First-principles data

| compound | symmetry | case | theory | result |
|---|---|---|---|---|
| MnS (manganese sulfide) | R-3m, No. 166 | +1.6% (0001) biaxial strain | SevenNet-0 (machine-learned potential) | strain energy per atom 2.902 meV/atom; ⟨σ$_∥$⟩ (tension positive) 1.701 GPa |
| C5 P3 Rb1 | Amm2, No. 38 | cell parameters taken from RbB$_3$C$_5$ | PBE | density of electronic states g(E) within roughly 0.2 eV on either side of the Fermi level 0.273 states/eV per atom |